ordered Hg0.5Mg0.5Se0.5Te0.5 (space group Pmm2, no. 25) / GGA-PBE / average electron effective mass 0.06 m_0
Mg2ZnCdHg2Te6 (space group Pmn21, no. 31), SL with (m, n) = (2, 2) / GGA-PBEsol / average electron effective mass 0.06 m_0
HfSiC2 (space group P63mc, no. 186) / GGA-PBEsol / average electron effective mass 0.48 m_0
AlGaAs2 (space group P3m1), 2 + 2 superlattice / PBE+D3 / average electron effective mass 0.08 m_0
ordered Sc0.5In0.5N (space group P3m1, no. 156), SL with (m, n) = (1, 1) / revPBE / average electron effective mass 0.22 m_0
LaYO3 (space group P3m1), 3 + 3 superlattice / GGA-PBEsol / average electron effective mass 1.88 m_0
wurtzite AlN (space group P63mc) / GLLB-SC / average electron effective mass 0.32 m_0
ferroelectric LiTaO3 / GGA-PBE (remark: doubtful) / average electron effective mass 0.96 m_0